DFT results

- clean amorphous HfO2 surface, reaction Hf(NMe2)4 → Hf(NMe2)3* + NMe2* (dissociative adsorption), lateral cell size 1.19 nm²: r²SCAN+rVV10 (remark: one patch of a glass that a learned potential made) length of the new hafnium–oxygen bond in the reaction product 1.97 Å, length of the new nitrogen–hafnium bond in the reaction product 2.04 Å